DFT results

According to DFT (r2SCAN), Sr2CaPd3As4 (P-4m2) has a mean Bader basin volume (Sr) of 19.2 Å³, a mean Bader basin volume (Ca) of 13.4 Å³, a mean Bader basin volume (Pd) of 22.1 Å³ and a mean Bader basin volume (As) of 25.1 Å³. At the r2SCAN+rVV10 level, Cs3TlAu6S5 (P31m, #157) shows a mean Bader basin volume (Cs) of 36.4 Å³, a mean Bader basin volume (Tl) of 38.3 Å³, a mean Bader basin volume (Au) of 30.4 Å³ and a mean Bader basin volume (S) of 27.8 Å³. According to DFT (r2SCAN), Ba3Sc2TaO9 (P-3m1, #164) has a mean Bader basin volume (Ba) of 22.0 Å³, a mean Bader basin volume (Sc) of 8.2 Å³, a mean Bader basin volume (Ta) of 8.8 Å³ and a mean Bader basin volume (O) of 13.5 Å³. At the DFT (r2SCAN) level, Ca2LaIr2 (Immm) shows a mean Bader basin volume (Ca) of 14.4 Å³, a mean Bader basin volume (La) of 24.0 Å³ and a mean Bader basin volume (Ir) of 34.4 Å³. At the DFT (r2SCAN) level, weberite-type Gd3NbO7 (Cmcm, #63) shows a mean Bader basin volume (Gd) of 14.4 Å³, a mean Bader basin volume (Nb) of 8.9 Å³ and a mean Bader basin volume (O) of 14.0 Å³. At the DFT (r2SCAN) level, Ni4Pt3 (I4/mmm) shows a mean Bader basin volume (Ni) of 10.4 Å³ and a mean Bader basin volume (Pt) of 15.9 Å³. At the DFT (r2SCAN) level, ordered Ba0.5Ca2.5Zn2 (P4/mmm, #123) shows a mean Bader basin volume (Ba) of 46.1 Å³, a mean Bader basin volume (Ca) of 18.6 Å³ and a mean Bader basin volume (Zn) of 36.8 Å³. At the DFT (r2SCAN) level, PdRuTe4 (P21/c, #14) shows a mean Bader basin volume (Pd) of 18.8 Å³, a mean Bader basin volume (Ru) of 17.8 Å³ and a mean Bader basin volume (Te) of 26.2 Å³. At the r2SCAN+rVV10 level, C10H10Cd2N4O10 (P21/c, #14) shows a mean Bader basin volume (Cd) of 15.5 Å³, a mean Bader basin volume (C) of 7.3 Å³, a mean Bader basin volume (O) of 16.2 Å³, a mean Bader basin volume (N) of 13.1 Å³ and a mean Bader basin volume (H) of 3.3 Å³. According to DFT (r2SCAN), Fe2Pt (I41/amd, #141) has a mean Bader basin volume (Fe) of 10.8 Å³ and a mean Bader basin volume (Pt) of 18.5 Å³. At the DFT (r2SCAN) level, ordered Mg0.5Cd0.5O (R-3m, #166) shows a mean Bader basin volume (Mg) of 4.7 Å³, a mean Bader basin volume (Cd) of 13.3 Å³ and a mean Bader basin volume (O) of 13.3 Å³. At the DFT (r2SCAN) level, La3Ir2Ge3 (Cmcm, #63) shows a mean Bader basin volume (La) of 22.7 Å³, a mean Bader basin volume (Ir) of 25.1 Å³ and a mean Bader basin volume (Ge) of 22.1 Å³. At the DFT (r2SCAN) level, Y4NiS3 (P2/c, #13) shows a mean Bader basin volume (Y) of 15.6 Å³, a mean Bader basin volume (Ni) of 28.3 Å³ and a mean Bader basin volume (S) of 27.4 Å³. At the r2SCAN+rVV10 level, Pb3As2Te2S4 (R-3m) shows a mean Bader basin volume (Pb) of 23.6 Å³, a mean Bader basin volume (As) of 19.5 Å³, a mean Bader basin volume (Te) of 36.0 Å³ and a mean Bader basin volume (S) of 25.8 Å³. At the DFT (r2SCAN) level, Rh2InGe (Pmmn, #59) shows a mean Bader basin volume (Rh) of 18.4 Å³, a mean Bader basin volume (In) of 18.5 Å³ and a mean Bader basin volume (Ge) of 13.4 Å³. At the DFT (r2SCAN) level, SrCoN (P42/mmc, #131) shows a mean Bader basin volume (Sr) of 17.5 Å³, a mean Bader basin volume (Co) of 18.9 Å³ and a mean Bader basin volume (N) of 14.3 Å³. According to DFT (r2SCAN), La4Fe (Fdd2, #43) has a mean Bader basin volume (La) of 36.9 Å³ and a mean Bader basin volume (Fe) of 25.2 Å³. At the DFT (r2SCAN) level, RuRhPt2 (Cm, #8) shows a mean Bader basin volume (Ru) of 13.2 Å³, a mean Bader basin volume (Rh) of 13.4 Å³ and a mean Bader basin volume (Pt) of 15.5 Å³. At the r2SCAN+rVV10 level, KAuSe2 (P4/mbm, #127) shows a mean Bader basin volume (K) of 20.5 Å³, a mean Bader basin volume (Au) of 24.6 Å³ and a mean Bader basin volume (Se) of 31.2 Å³. According to DFT (r2SCAN), IrCu2 (C2/m) has a mean Bader basin volume (Ir) of 15.7 Å³ and a mean Bader basin volume (Cu) of 11.0 Å³. At the r2SCAN+rVV10 level, K3SnIrCl8 (Pmn21, #31) shows a mean Bader basin volume (K) of 20.7 Å³, a mean Bader basin volume (Sn) of 17.9 Å³, a mean Bader basin volume (Ir) of 16.3 Å³ and a mean Bader basin volume (Cl) of 30.8 Å³. At the DFT (r2SCAN) level, Ba2RhAuZn6 (Fm-3m, #225) shows a mean Bader basin volume (Ba) of 28.7 Å³, a mean Bader basin volume (Rh) of 23.0 Å³, a mean Bader basin volume (Au) of 27.6 Å³ and a mean Bader basin volume (Zn) of 21.4 Å³. According to DFT (r2SCAN), TlTa(PO4)2 (C2/m, #12) has a mean Bader basin volume (Tl) of 31.8 Å³, a mean Bader basin volume (Ta) of 8.8 Å³, a mean Bader basin volume (P) of 2.9 Å³ and a mean Bader basin volume (O) of 16.6 Å³. At the DFT (r2SCAN) level, YNi2Si3 (I4/mmm, #139) shows a mean Bader basin volume (Y) of 14.0 Å³, a mean Bader basin volume (Ni) of 14.5 Å³ and a mean Bader basin volume (Si) of 15.7 Å³. According to DFT (r2SCAN), NiCu7 (Fm-3m, #225) has a mean Bader basin volume (Ni) of 11.6 Å³ and a mean Bader basin volume (Cu) of 11.2 Å³. According to DFT (r2SCAN), La4Ru2Rh (Fdd2, #43) has a mean Bader basin volume (La) of 23.5 Å³, a mean Bader basin volume (Ru) of 28.8 Å³ and a mean Bader basin volume (Rh) of 28.9 Å³. According to DFT (r2SCAN), PdSn4 (P4/nbm, #125) has a mean Bader basin volume (Pd) of 20.5 Å³ and a mean Bader basin volume (Sn) of 25.3 Å³. At the r2SCAN+rVV10 level, KCuZrTeSe2 (Cmcm, #63) shows a mean Bader basin volume (K) of 21.4 Å³, a mean Bader basin volume (Cu) of 14.3 Å³, a mean Bader basin volume (Zr) of 14.0 Å³, a mean Bader basin volume (Te) of 37.5 Å³ and a mean Bader basin volume (Se) of 35.2 Å³. At the DFT (r2SCAN) level, Mn2Cu (P-1, #2) shows a mean Bader basin volume (Mn) of 12.9 Å³ and a mean Bader basin volume (Cu) of 14.3 Å³. According to DFT (r2SCAN), LiEuPS4 (I41/acd, #142) has a mean Bader basin volume (Li) of 3.6 Å³, a mean Bader basin volume (Eu) of 21.0 Å³, a mean Bader basin volume (P) of 10.4 Å³ and a mean Bader basin volume (S) of 31.9 Å³. At the DFT (r2SCAN) level, Y5Ag2In (I4/mcm, #140) shows a mean Bader basin volume (Y) of 20.2 Å³, a mean Bader basin volume (Ag) of 33.9 Å³ and a mean Bader basin volume (In) of 45.7 Å³. According to DFT (r2SCAN), Ca2RhZn2 (Immm, #71) has a mean Bader basin volume (Ca) of 15.2 Å³, a mean Bader basin volume (Rh) of 32.1 Å³ and a mean Bader basin volume (Zn) of 22.3 Å³.